Simulation summary

monoclinic (P21/c) ZrO2 with Ba on 3.12% of the cation sites and Nb on 6.25% of the cation sites (stress-free, one quasi-random Zr29Nb2BaO64 cell) was studied in HSE (remark: not checked against measurements), where its calculated band gap (counting any defect levels) equals 4.39 eV.
4H-structured LaYO₃ (stress-free, space group Cc) was studied in HSE06 on r2SCAN+rVV10 geometries (remark: not checked against measurements; the 4H hexagonal cell is probably only metastable; the 4H hexagonal cell is partly reconstructed; the 4H hexagonal cell's phonons weren't tested), where its calculated band gap equals 4.86 eV.
Within r2SCAN ΔSCF on r2SCAN+rVV10 geometries, a C atom (in a molecule with no bond to the surface; bonded to N and 2 C; C-N 1.36 Å, C-C 1.39 to 1.41 Å) of intact adsorbed benzotriazole on amorphous SiO2 with 4.1 OH per nm² (coverage 0.69 per nm²) (remark: its lab check passed, but had no case like this; one small patch, and a learned potential made the glass; the surface is metastable, as it has a lower form) is found to have a core-level C 1s binding energy (from the vacuum level of the adsorbate-free surface, calibrated to one measured line) of 291.55 eV.
Within rev-vdW-DF2, the reaction MoHCp(CO)* → MoH(Cp)* + CO* on Mo(110) (remark: this method missed its lab check; only an estimate, as no saddle converged; further bonds break past the saddle) is found to have an activation barrier from the adsorbed reactant of 0.95 eV.
Y on Al's site in wurtzite AlN [P63mc] (in its lowest form at each charge) was studied in HSE (remark: not checked against measurements), where its relaxation volume (charge 0) equals 12.5 Å³, its slope of the formation energy with tensile biaxial strain in the (001) plane (charge 0) equals -293 meV/% and its slope of the formation energy with tensile strain under uniaxial stress along [100] (charge 0) equals -104 meV/%.
Within HSE06 on r2SCAN geometries, InGaZnO₄ (space group R3m) doped with 3.1×10²¹ cm⁻³ Sc on 25% of the Zn sites (crystal with Ga and Zn in separate layers, periodic array of neutral dopants, at the undoped r2SCAN lattice, no spin-orbit coupling) (remark: not checked against measurements) is found to have a dopant scattering potential for electrons (rms matrix element times cell volume, between states 1.12 Å⁻¹ apart and 2.69 eV from the band edge) of 15 eV Å³.
Within DFT-LDA, rutile TiO₂ with 4 La_Ti and 2 V_O per 8-f.u. cell (lowest arrangement found, stress-free, space group Cc, the ideal rutile cell's axes a ≤ b) (remark: the same calculation in r2SCAN+rVV10 missed its lab check; the rutile cell is probably only metastable; the rutile cell is partly reconstructed; undoped rutile TiO2 comes out much too soft) is found to have a soft-mode frequency along a of 127 cm-1, a soft-mode frequency along b of 127 cm-1, a soft-mode frequency along c of 146 cm-1, a soft-mode share of the ionic permittivity along a of 0.17, a soft-mode share of the ionic permittivity along b of 0.17 and a soft-mode share of the ionic permittivity along c of 0.14.
One H2O molecule in Si-rich hydrogenated amorphous silicon nitride (a-SiN:H, 13 at.% H, Si₅₂N₅₆H₁₆ supercell) (at one cell's lowest site, centred 2.16 Å from the nearest atom of the undisturbed glass, closest contact H to N 1.86 Å, at rest) was studied in r2SCAN+rVV10 (remark: the glass is a bond-switching model; for the intact gas, which may also react with the glass), where its harmonic wavenumber of the guest with the glass held still (7th highest mode) equals 230 cm-1, its harmonic wavenumber of the guest with the glass held still (8th highest mode) equals 160 cm-1 and its harmonic wavenumber of the guest with the glass held still (9th highest mode) equals 140 cm-1.
Within r²SCAN, 1.3×10²¹ cm⁻³ In-doped SiC (polytype 4H, P63mc, C-site dopant fraction 2.78%) (periodic array of neutral dopants, site beside 4 Si (hexagonal), at the undoped r2SCAN lattice, site symmetry 3m, no spin-orbit coupling) (remark: not checked against measurements; another form is close in energy, and other methods may prefer it) is found to have a calculated mean energy of the lowest minority-spin impurity band in the gap (above the valence band edge) of 1.23 eV, a calculated bottom of the lowest minority-spin impurity band in the gap (above the valence band edge) of 1.12 eV, a calculated top of the lowest minority-spin impurity band in the gap (above the valence band edge) of 1.31 eV, a filling of the lowest minority-spin impurity band in the gap of 100 %, a share on In of the lowest minority-spin impurity band in the gap of 32 % and a share on In's neighbors of the lowest minority-spin impurity band in the gap of 27 %.
Within transition-state theory on optB88-vdW//r2SCAN+rVV10, the reaction Ru(dmbd)(CO)3 → Ru(dmbd)(CO)2* + CO* (Ru(dmbd)(CO)3 = tricarbonyl(2,3-dimethylbutadiene)ruthenium) at a full inhibitor layer of acetic acid (bound by AcOH → C2H3O2* + ½ H2; 5.6 per nm²) on bare (100) face of TiN (1.78 nm² cell, gas at 10 Pa) (remark: not checked against measurements; from a constrained structure, not a true saddle; its electronic state is in doubt; the final products' energy is unknown; with estimated vibrations) is found to have a log10 of the net rate per site in s⁻¹, ignoring competing reactions (150 °C) of -36.2, a log10 of the net rate per site in s⁻¹, ignoring competing reactions (250 °C) of -29.8 and a log10 of the net rate per site in s⁻¹, ignoring competing reactions (350 °C) of -25.5.
Within GGA-PBEsol, perovskite-phase SrTiO₃ with 1 yttrium substituted for titanium and 1 hydrogen interstitial for every 4 formula units (lowest arrangement found, stress-free, space group P1, pseudocubic axes a ≤ b ≤ c, single domain at 0 K and fixed strain) (remark: the same calculation in r2SCAN+rVV10 missed its lab check; the cell is polar, so this may be a frozen ferroelectric's response; omits the quantum motion that keeps real SrTiO3 non-polar) is found to have a lowest principal static permittivity of 24.2, a middle principal static permittivity of 56.4 and a highest principal static permittivity of 80.8.
Within r2SCAN with HSE06 band edges, C_{O} in tetragonal zirconium dioxide (in the growth that favours it most, with chemical potentials relative to the elements of 0 eV for C and -4.58 eV for O) (remark: an unsure finite-size correction; not checked against measurements) is found to have a formation energy with Fermi level at valence band top (charge +6) of -16.44 eV and a formation energy with Fermi level in mid gap of 0.68 eV.